Computed values

DFT (LDA) gives palladosilicide (Pd2Si) (-2% (0001) biaxial strain) a cell parameter a of 6.286 Å, a unit cell dimension c of 3.541 Å, a D_calc of 9.905 g/cm³, a ⟨dNN⟩ of 2.403 Å, a shortest Si–neighbor distance in the first coordination shell of 2.349 Å and a distance from silicon to the furthest atom in its first coordination sphere of 2.619 Å. When unstrained Pd2Si (Fe2P type, P-62m) is measured, a = 6.528, c = 3.437 Å. When unstrained Pd2Si (P-62m) is measured, the density is 9.6 g/cm³. GFN1-xTB (tight binding) gives Ga4NPAs2 (Amm2, #38) a cell volume per atom of 21 Å³ per atom. PBE+D3(BJ) predicts that PbSrAsBr (Pmm2, #25) (constrained to the SrPbAsI lattice) has a ⟨dNN⟩ of 2.880 Å and an average distance from the Br site to its 2 nearest neighbors of 2.964 Å. DFT-PBEsol predicts that GaInPSb (R3m, #160) (+2.25% [0001] uniaxial strain) has a cell parameter a of 4.186 Å, a unit cell dimension c of 21.60 Å, a D_calc of 5.126 g/cm³, a ⟨dNN⟩ of 2.564 Å, a shortest In–neighbor distance in the first coordination shell of 2.556 Å and a distance from indium to the furthest atom in its first coordination sphere of 2.739 Å. DFT-PBE predicts that PtTiTe4 (P2/m, #10) (remark: doubtful: it includes the strain energy of another functional's geometry) has a formation energy from the elements of -0.5 eV/atom. DFT-PBEsol predicts that TaSbO (C2/m) has a D_calc of 7.782 g/cm³, a ⟨dNN⟩ of 2.153 Å, a cell parameter a of 20.40 Å, a b lattice parameter of 3.744 Å, a unit cell dimension c of 7.599 Å and a lattice parameter β (conventional cell) of 110.4 degrees. DFT (LDA) gives IrNiCl6 (C2, #5) a DOS within ~0.2 eV of EF of 0.644 states/eV per atom, a spin polarisation near the Fermi level of 80.72 % and a max. atomic spin moment ms of 0.957 μ_B. DFT (r2SCAN) predicts that Co2NaRb3F8 (P-3m1, #164) has a max. atomic spin moment ms of 2.690 μ_B.